## Co(acac)2 adsorbed on Si-terminated CoSi2(111) precovered with 4.0 CH3 per nm², 1.49 nm² cell, acac: acetylacetonate
rev-vdW-DF2 results
remark: the surface itself rearranges
longest Co-O bond length in the adsorbate: 1.92 angstrom
longest C-O bond length in the adsorbate: 1.51 angstrom